Calculated properties

* am-Al2O3 with a surface OH concentration of 7.2 per nm², surface O atom (bonded to 3 Al; 3.0 Å below the adsorbate-free surface's top heavy atom) beside intact adsorbed Si(nPr)Cl3, surface concentration Γ = 0.90 nm⁻²: r2SCAN+rVV10 (remark: one small patch, and a learned potential made the glass; the surface is metastable, as it has a lower form; at best metastable, as a reacted form is lower; a bond of the surface opens) minimum O–Al bond length 1.75 Å, maximum O–Al bond length 1.85 Å